First-principles data

Calculations on ordered ZnSnS₁.₅Se₀.₅ (Cm) with PBEsol (remark: without LO-TO splitting) yield a highest-frequency Γ mode without LO–TO splitting of 309 cm^-1. With MACE-MPA-0 (machine-learned potential), we obtain for MnFe₂CuN (P4/mmm) a volume of 10.9 Å³/atom. Calculations on Sc₄SnO₂Se (P-6m2) with r2SCAN+SOC yield a N(E) within ~0.2 eV of E_F of 0.392 states/eV per atom. With HLE17, we obtain for Ga₅N₂PSbAs (Cm) a theoretical bandgap energy of 0.00 eV. Calculations on Y₃BiO₄Se₂ (Amm2) with PBEsol yield an incompressibility of 88 GPa. Calculations on VInSbF₆ (P3) with SCAN+rVV10 (remark: doubtful: it includes the strain energy of another functional's geometry) yield an E_form of -2.48 eV/atom. Calculations on LaTi3 (P-6m2) with rev-vdW-DF2 (remark: doubtful) yield a mean carrier speed at the Fermi energy of 2.294 10⁵ m/s. Calculations on ordered In₀.₂₅Ga₀.₅Al₀.₂₅P (Cm) with HSE06 yield a theoretical smallest direct gap of 2.448 eV. Calculations on Cu₂CdSiSeTe₃ (Cm) (-3% [100] uniaxial strain) with HISS yield a theoretical bandgap energy of 1.74 eV. With r2SCAN, we obtain for ZrNi₂Si₂ (I4/mmm) (+1.5% [001] uniaxial strain) a N(E) within ~0.2 eV of E_F of 0.585 states/eV per atom, an unscreened plasma energy averaged over polarisation directions of 5.222 eV, a basal-plane Drude plasma energy ħω_p of 4.521 eV, a Drude ħω_p (c-axis component) of 6.398 eV, a bulk resistivity × MFP, directional mean of 9.845 10⁻¹⁶ Ω m² and a bulk resistivity × MFP, basal plane of 11.99 10⁻¹⁶ Ω m². Calculations on HfSeTe (P-3m1) with rVV10 (remark: without LO-TO splitting) yield a highest-frequency Γ mode without LO–TO splitting of 202 cm^-1. Calculations on half-Heusler HfPtGe (F-43m) (pressurized to 10 GPa) with LDA yield a volume of 17.6 Å³/atom. Calculations on BaPdAgGa (R3m) with r2SCAN yield an E_form of -0.49 eV/atom. With HSE06, we obtain for BiSAt (P2₁/m) a theoretical smallest direct gap of 2.315 eV. Calculations on HfZr₂Pd (P4/mmm) with BEEF-vdW (remark: without LO-TO splitting) yield a highest-frequency Γ mode without LO–TO splitting of 182 cm^-1. With vdW-DF2, we obtain for ordered Ba₀.₅Ca₀.₅RhGe (P4mm) (remark: doubtful: it includes the strain energy of another functional's geometry) an E_form of -0.61 eV/atom.